ωB97M-V//ωB97X-D3(BJ) predicts that gaseous MoCpF2⁺ (triplet, cation of: (cyclopentadienyl)difluoromolybdenum) (remark: the singlet is spin-contaminated, so the true gap may differ much; a ground state's spin is unsure) has a singlet–triplet electronic energy gap (ES − ET) of 0.12 eV.
PBE0-D3(BJ)//ωB97X-D3(BJ) predicts that gaseous MoCpMe (name: (cyclopentadienyl)(methyl)molybdenum) (remark: the singlet is spin-contaminated, so the true gap is probably about twice this) has a singlet–triplet electronic energy gap (ES − ET) of 0.24 eV.
r2SCAN-D4//ωB97X-D3(BJ) predicts that gaseous RhCp(thf) (name: (cyclopentadienyl)(tetrahydrofuran)rhodium) (remark: the singlet is spin-contaminated, so the true gap is probably about twice this) has a singlet–triplet electronic energy gap (ES − ET) of 0.25 eV.
PBE0-D3(BJ)//ωB97X-D3(BJ) predicts that gaseous TiH2Cl⁻ (triplet, anion of: chlorodihydridotitanium) (remark: the singlet is spin-contaminated, so the true gap is probably about twice this) has a singlet–triplet electronic energy gap (ES − ET) of 0.32 eV.
r2SCAN-D4//ωB97X-D3(BJ) predicts that gaseous ScBr (name: scandium monobromide) (remark: the singlet is spin-contaminated, so the true gap may differ much; a ground state's spin is unsure) has a singlet–triplet electronic energy gap (ES − ET) of 0.08 eV.
ωB97M-V//ωB97X-D3(BJ) predicts that gaseous Sb(SiMe3) (name: (trimethylsilyl)antimony) (remark: the singlet is spin-contaminated, so the true gap is probably about twice this) has a singlet–triplet electronic energy gap (ES − ET) of 0.25 eV.
PBE0-D3(BJ)//ωB97X-D3(BJ) gives gaseous MoHF2⁺ (triplet, cation of: difluorohydridomolybdenum) (remark: the singlet is spin-contaminated, so the true gap may differ much) a singlet–triplet electronic energy gap (ES − ET) of 0.28 eV.
ωB97M-V//ωB97X-D3(BJ) predicts that gaseous MoOCl⁻ (triplet, anion of: chlorooxomolybdenum) (remark: the singlet is spin-contaminated, so the true gap is probably about twice this; a ground state's spin is unsure) has a singlet–triplet electronic energy gap (ES − ET) of 0.36 eV.